alpha-quartz GeO2, Al_Ge; DD-RSH-CAM (remark: this method missed its lab check on levels); configuration-coordinate crossing-point barrier for electron capture by the 0 charge state 1.57 eV